Computed values

Crystal  Symmetry  System  Theory  Remark  ⁹¹Zr Fermi contact term A_iso [MHz]
monoclinic ZrO2  P21/c  Al on Zr's site next to a vacancy of O, charge 0, spin 1/2, on the O site with 3 Zr at a mean 2.09 Å, about C1 symmetry, nucleus: Zr with 6 O at 2.04 to 2.29 Å, 3.45 Å from the atom with the most spin  HSE06  hardly checked against measurements for such a metal; much of the isotropic part may be the PAW potential's error; the isotropic part is numerically unsure by about 3 MHz; the orbital term is left out, and may be large; the isotropic part lacks core polarization  -53.2